[r²SCAN] CdHgZn2S4 in P3m1, (11-20) surface, 5.9 Å film (remark: doubtful: it includes the strain energy of another functional's geometry): surface energy per unit area = 0.37 J/m2
[PET-OMAD-S (machine-learned potential)] AsCuSiZr in No. 129: volume per atom = 15.7 Å3/atom
[GGA-PBEsol] Ni4Pd in No. 166: volume per atom = 11.4 Å3/atom
[GGA-PBEsol] tantalum tetratelluride in No. 124, (110)-oriented surface, film 13.8 angstroms in thickness: surface energy per unit area = 0.28 J/m2